DFT results

Li2Cu2O3 (No. 5) | r²SCAN | total magnetic moment per atom 0.00 μB per atom
InAl3P4 (No. 215) | AFQMC on cohesion (with the RPA's size correction) | E_coh (AFQMC) 4.06 eV/atom | ratio of the correlation contribution to the total cohesive energy 40 %
TlIn3Al4Se8 (No. 2) | r2SCAN+rVV10 | mean atomic volume 25.5 Å^3/atom
CuV2S4 (No. 216) | r²SCAN | site magnetic moment (max.) 1.44 μ_B | saturation magnetic polarisation J_s 0.29 T | energy change from FM to the most stable non-FM ordering 17 meV per magnetic atom